{"formula": "tetragonal NaLaPb2", "sg": "P4/mmm, #123", "xc": "DFT-r2SCAN", "energy of formation [eV per atom]": -0.6}
{"formula": "alpha-antimony telluride", "xc": "DFT-r2SCAN", "density [g/cm³]": 6.08, "cohesive energy [eV/atom]": 2.51, "experiment": "density 6.49 g/cm³, cohesive energy 2.53 eV per atom (heats of formation)"}
{"formula": "orthorhombic Nb3Co4B7", "sg": "Cmcm, #63", "xc": "DFT-r2SCAN", "density [g/cm³]": 7.62, "energy above competing phases [meV/atom]": 7, "cohesive energy [eV/atom]": 6.39, "states at Fermi level [per eV per atom]": 0.37}
{"formula": "orthorhombic Mg2ZnO3", "sg": "Immm, #71", "xc": "derived from a search for surface states (r²SCAN)", "remark": "may differ on a face or cut of like energy", "share of the crystal's semilocal gap that the face keeps [%]": 85}
{"formula": "rhombohedral Zr5C3N2", "sg": "R-3m, #166", "case": "C_i", "xc": "DFT-r2SCAN", "binding energy of one added C atom [eV]": -3.78, "volume that one added C atom takes up [Å³]": 11.2, "change of the cell's net moment with one C atom added [μB]": 0.00}
{"formula": "Al4GeC4", "sg": "P63mc", "xc": "DFT-HSE06", "computed least direct gap [eV]": 2.43, "computed band gap with spin-orbit coupling [eV]": 1.62, "density [g/cm³]": 3.65, "energy above competing phases [meV/atom]": 120}
{"formula": "CuGe7As8Te20", "sg": "P1", "xc": "r²SCAN+rVV10", "bulk modulus [GPa]": 34}
{"formula": "monoclinic Sm2W3Si4", "sg": "P21/c, #14", "case": "(1 0 0) slab", "xc": "DFT-r2SCAN", "surface energy [J/m²]": 1.4}
{"formula": "hexagonal Mg2Sn3O8", "sg": "P63mc, #186", "xc": "HSE06 with spin-orbit coupling where it matters, over all directions", "mean electron mass [electron masses]": 0.32}
{"formula": "orthorhombic Nb14S5", "sg": "Pnma, #62", "case": "(1 0 3) slab", "xc": "DFT-PBEsol", "work function [eV]": 3.9}
{"formula": "tetragonal BaGaAlSe4", "sg": "P4/nbm, #125", "xc": "evGW0 from r²SCAN", "least direct gap by evGW0 [eV]": 4.13}
{"formula": "Ca8Ge7AsO24", "sg": "P-1", "xc": "DFT-PBEsol", "density [g/cm³]": 5.07, "energy above competing phases [meV/atom]": 80, "states at Fermi level [per eV per atom]": 0.10}
{"formula": "orthorhombic Sc4S3", "sg": "Cmcm, #63", "xc": "DFT-r2SCAN", "net moment [μB per atom]": 0.0}
{"formula": "rhombohedral GaAlO3", "sg": "R32, #155", "xc": "r²SCAN+rVV10", "shear modulus [GPa]": 131, "Young's modulus [GPa]": 335}
{"formula": "orthorhombic Ca2AuGa5", "sg": "Cmcm, #63", "xc": "DFT-r2SCAN", "density [g/cm³]": 6.40, "energy above competing phases [meV/atom]": 29, "cohesive energy [eV/atom]": 3.27, "states at Fermi level [per eV per atom]": 0.32}
{"formula": "mu-Mo6Fe7", "case": "(0001) slab", "xc": "DFT-r2SCAN", "remark": "on the Mo side of (0001), with the saddle 0.55 eV below the gas", "barrier to splitting gaseous H2 in r2SCAN [eV]": 0}
{"formula": "triclinic Cu8In4Al4Te15Se", "sg": "P1, #1", "xc": "HSEsol", "computed band gap [eV]": 1.5}
{"formula": "monoclinic Sr5Zn6As8", "sg": "C2/m, #12", "case": "V_Zn^{0}, Zn-rich limit", "xc": "DFT-r2SCAN", "defect formation energy [eV]": 1.1}
{"formula": "trigonal NaLi2LaBi2", "sg": "P-3m1, #164", "case": "Al_i", "xc": "the study of a defect (r²SCAN+rVV10, against HSE06's band edges)", "defect's formation energy in mid-gap, under the growth that favours it [eV]": 2.59, "interstitial's formation energy in mid-gap, from its element [eV]": 2.59}
{"formula": "rhombohedral Sc8CN3", "sg": "R-3m, #166", "case": "(0001) slab", "xc": "r²SCAN+rVV10", "work function [eV]": 4.5}
{"formula": "monoclinic Ba3InN", "sg": "C2/m, #12", "xc": "r²SCAN+rVV10", "volume [Å³ per atom]": 35}
{"formula": "hexagonal Zr2NTe", "sg": "P63/mmc, #194", "xc": "DFT-r2SCAN", "bulk modulus [GPa]": 144}
{"formula": "tetragonal Pm2HgSe", "sg": "P4/mmm, #123", "xc": "DFT-r2SCAN", "shear modulus [GPa]": 23, "Young's modulus [GPa]": 61}
{"formula": "tetragonal GdCoAl5", "sg": "P4/mmm, #123", "xc": "r²SCAN+rVV10", "density [g/cm³]": 4.88, "energy above competing phases [meV/atom]": 23, "cohesive energy [eV/atom]": 4.44, "states at Fermi level [per eV per atom]": 0.26}